Calculated properties

Formula & Case & Functional & Nearest surface Rh distance from adsorbate O [Å] & r_max(O–C), adsorbate-internal bonds [Å] & Intramolecular C–H bond length of the adsorbed species [Å] \\
\hline
HCOO adsorbed on the Rh(111) surface with 1.3 preadsorbed acetylacetonate ligands per nm² & 1.57 nm² cell, acac: acetylacetonate & rev-vdW-DF2 & 2.09 & 1.27 & 1.11 \\